Simulation summary

Compound, Space group, Method, E_f [eV atom⁻¹]
Mn₃TiN₃, "P4/nmm, #129", r2SCAN, -1.0
Na₃Os₅Pb₂, "P-3m1, #164", r2SCAN, 0.0